Simulation summary

compound  system  method  remark  C_Q(¹⁷O) [MHz]
low-density amorphous structure of InGaZnO4 at 5.53 grams per cubic centimetre  O atom (bonded to 1 In, 1 Ga and 1 Zn at 1.94 to 2.19 Å), melt-quench model no. 2, without defects  HSE06 on r²SCAN geometries  such values missed their lab check; a learned potential made the glass  -3.91